* HfWN2 in P-6, No. 174, -0.75% biaxial strain in the (0001) plane: DFT (PBE) mean atomic volume 11.5 Å^3/atom